With r2SCAN meta-GGA, we obtain for La6In2CO (Fm-3m) an average atomic basin volume of lanthanum from Bader analysis of 25.8 Å³, an average atomic basin volume of indium from Bader analysis of 45.5 Å³, an average atomic basin volume of carbon from Bader analysis of 17.3 Å³ and an average atomic basin volume of oxygen from Bader analysis of 13.5 Å³.
Calculations on Cl7 I1 Nb3 (P3m1) with HSE06 hybrid DFT yield a computed smallest direct gap of 1.30 eV.
With r2SCAN meta-GGA, we obtain for Co2 Mg2 Sc7 (Imm2) a principal EFG component Vzz at the Co site of -4.50 ×10²¹ V/m², a ηQ(Co) of 0.80, an absolute value of eQV_zz/h at the cobalt nucleus of 45.7 MHz and a max. NQR freq. (Co) of 9.11 MHz.
Calculations on Ba1 Ga1 In1 Pd1 (R3m) with r2SCAN meta-GGA yield a barium 5p occupation number per atom of 5.9, a mean energy of the filled barium 5p states measured from the Fermi level of -13.90 eV, a palladium 4d occupation number per atom of 9.4, a mean energy of the filled palladium 4d states measured from the Fermi level of -3.07 eV, an indium 5s occupation number per atom of 1.3 and a mean energy of the filled indium 5s states measured from the Fermi level of -5.21 eV.
Calculations on FeRu4Ir4 (I4/mmm) with r2SCAN + SOC yield a MAE per unit volume of -1.66 MJ/m³, an E_MCA of -1.3 meV per magnetic atom and a net spin magnetization of 0.19 T.
With r2SCAN meta-GGA, we obtain for LaRhAl6 (P4/mmm) a lanthanum 5d occupation number per atom of 2.3, a mean energy of the filled lanthanum 5d states measured from the Fermi level of -2.28 eV, a lanthanum 4f occupation number per atom of 0.2, a mean energy of the filled lanthanum 4f states measured from the Fermi level of -1.37 eV, a rhodium 4d occupation number per atom of 8.6 and a mean energy of the filled rhodium 4d states measured from the Fermi level of -3.01 eV.
Calculations on Cr4 Cu1 Ge1 S8 (F-43m) with r2SCAN meta-GGA yield a net magnetization of 0.52 T and a Fermi-level spin polarization of -9 %.
Calculations on Hf1 Mg1 S5 Sr2 (Cmc2_1) with r2SCAN meta-GGA yield a r2SCAN gap without SOC of 1.73 eV.
Calculations on C1 Te2 Y4 (C2/m) with r2SCAN+rVV10 yield a bulk elastic modulus of 68 GPa.
Calculations on KTlHgF6 (P312) with r2SCAN shifted to the HSE06 gap yield a direct optical absorption onset E_onset at 1 μm⁻¹ of 4.76 eV, a computed absorption threshold measured from the band-gap energy of 0.60 eV, a direct optical absorption onset E_onset at 10 μm⁻¹ of 6.00 eV, an α_direct at λ = 589 nm of 0.00 per μm and an ideal solar cell efficiency η (thickness L = 0.5 μm, direct absorption) of 0.0 %.
Calculations on Ca2 Ir1 Mg3 (P6_3/mmc) with r2SCAN meta-GGA yield a worst-axis resistivity scaling figure of merit ρ0 × λ of 17.8 ×10⁻¹⁶ Ω m².
Calculations on Ag1 Gd1 Mg2 (Fm-3m) with r2SCAN meta-GGA yield a DOS at the Fermi level of 0.39 per eV per atom.
Calculations on K2NaAlP2 (Ibam) with r2SCAN+rVV10 yield an energy separation ΔE to the next valence band of 0.28 eV.
With r2SCAN meta-GGA, we obtain for Ba1 Ir1 Ni1 Si2 (I-4m2) an average atomic basin volume of barium from Bader analysis of 26.1 Å³, an average atomic basin volume of nickel from Bader analysis of 14.0 Å³, an average atomic basin volume of iridium from Bader analysis of 25.3 Å³ and an average atomic basin volume of silicon from Bader analysis of 17.7 Å³.
With r2SCAN meta-GGA, we obtain for ThGeSe (I4/mmm) a worst-axis resistivity scaling figure of merit ρ0 × λ of 273 ×10⁻¹⁶ Ω m².
Calculations on anti-Ruddlesden-Popper Sr4Sb2O with r2SCAN+rVV10 shifted to the HSE06 gap yield a computed absorption threshold measured from the band-gap energy of 0.16 eV, a direct optical absorption onset E_onset at 10 μm⁻¹ of 2.40 eV, an α_direct at λ = 589 nm of 4.9 per μm and an ideal solar cell efficiency η (thickness L = 0.5 μm, direct absorption) of 25.3 %.
With r2SCAN meta-GGA, we obtain for Ga9 La3 Ru2 (Immm) a lanthanum 5d occupation number per atom of 2.3, a mean energy of the filled lanthanum 5d states measured from the Fermi level of -2.58 eV, a lanthanum 4f occupation number per atom of 0.2, a mean energy of the filled lanthanum 4f states measured from the Fermi level of -1.68 eV, a ruthenium 4d occupation number per atom of 7.4 and a mean energy of the filled ruthenium 4d states measured from the Fermi level of -1.97 eV.
With r2SCAN+U, we obtain for KFeMo2O8 (C2/c) a DOS effective mass md* of the conduction band of 7.8 m_e, an effective conduction band density of states (300 K) of 5.5e+20 cm^-3, an energy difference from the first conduction band to the next with the same spin of 0.00 eV, a hole effective mass of 8.1 m_e, a mdh* of 11 m_e and a valence-band effective DOS at 300 K of 9.7e+20 cm^-3.
With r2SCAN+U, we obtain for CrNbVO6 (P42nm) an effective mass of holes in the a–b plane of 3.0 m_e and a hole effective mass along [001] of 4.9 m_e.
Calculations on Au1 La1 Sn1 Sr1 (F-43m) with r2SCAN meta-GGA yield an electronic density of states N(EF) with SO coupling of 0.06 per eV per atom.
Calculations on Cs3 I8 Sr1 Tl3 (R-3m) with r2SCAN+rVV10 yield a formation energy relative to the convex hull of 47 meV/atom, an atomisation energy per atom of 2.89 eV/atom, a density ρ of 4.58 g/cm^3 and a formation energy with SOC of -1.315 eV/atom.
Calculations on Y5Au (C2/m) with r2SCAN meta-GGA yield a net spin magnetisation including spin-orbit coupling of 1.44 μB per formula unit.
Calculations on Au5 Mg3 (P4/mmm) with r2SCAN meta-GGA yield a formation energy from the elements of -0.51 eV/atom.
Calculations on As1 Bi2 S1 Y4 (P2/m) with r2SCAN+rVV10 yield a cell volume per atom of 26.7 A^3/atom.